clean tungsten (110) surface, reaction MoCl5 → MoCl4* + Cl* at a full inhibitor layer of 2,2,6,6-tetramethyl-3,5-heptanedione (enol) (bound by Hthd → C11H19O2* + ½ H2; 1.3 per nm²), 1.48 nm² of surface per supercell
functional: optB88-vdW//r2SCAN+rVV10
remark: not checked against measurements; other bonds change too
ΔE_rxn (separated reactants → adsorbed products): -4.33 eV

monoclinic ZrO₂(1̄11), hydroxylated (4.5 bridging OH per nm²), reaction O-H* + MoO2Cl2 → O-MoO2Cl* + HCl at a full inhibitor layer of trimethoxy(propyl)silane (bound by Si(nPr)(OMe)3 + H* → SiC5H13O2* + CH4O; 2.3 per nm²), less one molecule per cell,, 1.33 nm² of surface per supercell
functional: HSE06-D3(BJ)//r2SCAN+rVV10
remark: not checked against measurements
ΔE_rxn (separated reactants → adsorbed products): -2.50 eV
net reaction energy with reactants and products at infinite separation: -2.01 eV

TiN (100), bare, reaction [CH3S]* + Ru(tmm)(CO)3 → [CH3S]Ru(tmm)(CO)2* + CO (Ru(tmm)(CO)3 = tricarbonyl(trimethylenemethane)ruthenium) at a full inhibitor layer of methanethiol (bound by MeSH → CH3S* + ½ H2; 6.2 per nm²), 1.78 nm² of surface per supercell
functional: r2SCAN+rVV10
remark: not checked against measurements
net reaction energy with reactants and products at infinite separation: 1.07 eV

otherwise H-covered 4H-SiC(000-1) with bilayer steps, reaction SiH3* + H* → SiH2* + H2(g) (elimination from an adsorbed fragment; the group's H leaves with the other site's H, and its Si atom bonds to that site) at an atom of a step's edge and a top atom bonded to it (Si-SiH3 and C-H), 2.62 nm² cell
functional: RPBE//r2SCAN+rVV10
remark: not checked against measurements
reaction energy ΔEr to the isolated products: 1.80 eV
reaction energy ΔE before by-product desorption, products adsorbed: 1.83 eV
energy required to desorb the gaseous product: -0.03 eV

SiH₃CH₃(a) → CH₃(a) + SiH₃(a) at the Si-terminated CoSi₂(111) surface
functional: r2SCAN+rVV10//rev-vdW-DF2
remark: not checked against measurements
reaction energy with each species adsorbed separately: -0.99 eV

Si(100)-(2×1), with one F on each dimer atom, etch step H(g) → H (on its neighbour Si), with the surface's Si-Si parted (the first reaction of H• near the Si-Si back bond of (*Si)2(*SiF)SiF), 1.18 nm² cell
functional: rev-vdW-DF2//r2SCAN+rVV10
remark: not checked against measurements
reaction energy from the separated reactants to the product: -1.12 eV

reaction SiI* → I* + Si* on Si-terminated hexagonal MoSi2(10-11)
functional: optB88-vdW//rev-vdW-DF2
remark: not checked against measurements; the surface itself rearranges
reaction energy with each species adsorbed separately: -0.33 eV

Al(CH₃CH(CH₂)CH₃)2(Cp)* → Al(CH₃CH(CH₂)CH₃)2* + (Cp)* on the Al/Ni-terminated NiAl(110) surface
functional: optB88-vdW//rev-vdW-DF2
remark: this method puts whole depositions too far uphill
reaction energy with each species adsorbed separately: -0.54 eV

otherwise clean Si₀.₇₅Ge₀.₂₅(001)-2×1 with its in-plane lattice constant fixed to that of Si (strain −1.0%), reaction H* + H* → H2(g) (recombinative desorption) at the two atoms of one dimer (Ge-H and Ge-H), slab model with a 2.36 nm² lateral cell
functional: RPBE//r2SCAN+rVV10
remark: not checked against measurements; one random arrangement of the alloy; other bonds change too; the surface rearranged as it relaxed
reaction energy ΔEr to the isolated products: 0.75 eV
reaction energy ΔE before by-product desorption, products adsorbed: 0.78 eV
energy required to desorb the gaseous product: -0.03 eV

scission of surface-bound CHNH into surface-bound CH and NH on the Co/Si termination of CoSi(100)
functional: r2SCAN+rVV10//rev-vdW-DF2
remark: not checked against measurements; the slab's lower magnetic state isn't used
reaction energy with each species adsorbed separately: -0.16 eV

clean ruthenium (0001) surface, reaction Ru(tmm)(CO)3 → C7H5O3Ru* + H* (by C-H scission; Ru(tmm)(CO)3 = tricarbonyl(trimethylenemethane)ruthenium) at a full inhibitor layer of trimethoxy(propyl)silane (bound by Si(nPr)(OMe)3 → SiC6H15O3* + ½ H2; 1.9 per nm²), 1.57 nm² of surface per supercell
functional: r2SCAN+rVV10
remark: not checked against measurements; the inhibitors move aside, over an unknown barrier
ΔE_rxn (separated reactants → adsorbed products): -0.56 eV

*CH₃CHCH₂ → *CH₂CHCH₂ + *H on CO*-precovered Rh(111), 9.9 CO* nm⁻², slab area 1.01 × 10⁻¹⁴ cm² per cell
functional: RPBE//rev-vdW-DF2
remark: not checked against measurements
reaction energy with each species adsorbed separately: -0.06 eV

the reaction Al(N(CH3)2)2(Me-amd)* → Al(N(CH3)2)2* + Me-amd* on Al/Ir-terminated IrAl(110), Me-amd: N,N'-dimethylacetamidinate
functional: r2SCAN+rVV10//rev-vdW-DF2
remark: this method puts whole depositions too far uphill
reaction energy with each species adsorbed separately: -0.45 eV

transformation of surface-bound Mo(NH₂)F₆ into surface-bound Mo(HF)(NH)F₅ on the Mo/N-terminated (001) facet of β-phase Mo₂N
functional: rev-vdW-DF2
remark: this method puts whole depositions too far uphill; a bond is so stretched that an adsorbate may be little more than its pieces
reaction energy with each species adsorbed separately: 0.68 eV

SiCl₃N(CH₃)₂(a) → N(CH₃)₂(a) + SiCl₃(a) at the Si-terminated Mo₅Si₃(110) surface
functional: optB88-vdW//rev-vdW-DF2
remark: not checked against measurements
reaction energy with each species adsorbed separately: -1.22 eV

low-k organosilicate glass (SiCOH) with a 2:3 CH3:Si ratio (Si₂₇C₁₈O₄₅H₅₄ supercell), reaction Si-O + HF → Si-F + H-O of one molecule with one Si-O bond, site-averaged over 3 representative bonds
functional: r2SCAN+rVV10
remark: this method missed its lab check on reaction energies; the glass is a bond-switching model
energy change on reaction, starting from the free gas and the gas-free glass (negative when favoured): -0.39 eV

splitting of surface-bound SiH₃OC(CH₃)(CHC(CH₃)(O)) into surface-bound SiH₂OC(CH₃)(CHC(CH₃)(O)) and one H adatom on the CsCl-type RuSi(110) slab terminated by Ru and Si
functional: r2SCAN+rVV10//rev-vdW-DF2
remark: not checked against measurements; a lower, chelated state may have been missed
reaction energy with each species adsorbed separately: -0.12 eV

a-SiO₂ with an OH site density of 4.1 sites/nm², reaction [C2H3O2]* + Ru(PhEt)(Et-chd) → [C2H3O2]Ru(PhEt)* + Et-chd (Ru(PhEt)(Et-chd) = (1-ethyl-1,4-cyclohexadiene)(ethylbenzene)ruthenium) at a full inhibitor layer of acetic acid (bound by AcOH + OH* → C2H3O2* + H2O; 3.4 per nm²), 1.45 nm² of surface per supercell
functional: HSE06-D3(BJ)//r2SCAN+rVV10
remark: not checked against measurements; one patch of a glass that a learned potential made; the slab has a lower form
net reaction energy with reactants and products at infinite separation: 2.39 eV

formation of 2 OH* from H₂O* and O* on the Ni(111) facet
functional: rev-vdW-DF2
remark: not checked against measurements
reaction energy with each species adsorbed separately: -0.25 eV

the reaction CH2CCH* → CHCCH* + H* on N-terminated ε-TaN(10-11)
functional: RPBE//rev-vdW-DF2
remark: not checked against measurements
reaction energy with each species adsorbed separately: 0.26 eV

SiH₂Br* → SiHBr* + H* on the Si-terminated Mo₃Si(110) surface
functional: r2SCAN+rVV10//rev-vdW-DF2
remark: not checked against measurements
reaction energy with each species adsorbed separately: 0.04 eV

a-Ta₂O₅, reaction Ta-O + H2 → Ta-H + H-O of one molecule with one Ta-O bond, one site chosen for a low-lying TS, d(Ta–O) = 1.92 Å, ∠Ta–O–Ta = 132°, 5 O on the attacked Ta, 2 Ta on the leaving O
functional: r2SCAN on r2SCAN+rVV10 geometries
remark: the same calculation in r2SCAN+rVV10 missed its lab check on reaction energies; a learned potential made the glass; the search is unsure in glasses with a metal; reducing the cations instead may be far more favourable; the attacked bond doesn't fully break
energy change on reaction, starting from the free gas and the gas-free glass (negative when favoured): 0.59 eV

amorphous SiO₂ with one OH group per six Si atoms (Si₃₆O₇₅H₆ model), reaction Si-O + HF → Si-F + H-O of one molecule with one Si-O bond, one site chosen for a low-lying TS, d(Si–O) = 1.61 Å, ∠Si–O–Si = 130°, 4 O on the attacked Si, 2 Si on the leaving O
functional: PBE0-D3(BJ) on r2SCAN+rVV10 geometries
remark: the same calculation in r2SCAN+rVV10 missed its lab check on reaction energies; the glass is a bond-switching model; the attacked bond doesn't fully break
energy change on reaction, starting from the free gas and the gas-free glass (negative when favoured): 0.31 eV

bare Co(0001), reaction [C5H7O2]* + Ru(tmm)(CO)3 → [C5H7O2]Ru(tmm)(CO)2* + CO (Ru(tmm)(CO)3 = tricarbonyl(trimethylenemethane)ruthenium) at a full inhibitor layer of acetylacetone (enol) (bound by Hacac → C5H7O2* + ½ H2; 2.7 per nm²), less one molecule per cell,, 1.47 nm² cell
functional: optB88-vdW//r2SCAN+rVV10
remark: not checked against measurements; other bonds change too
ΔE_rxn (separated reactants → adsorbed products): -1.16 eV
net reaction energy with reactants and products at infinite separation: -0.27 eV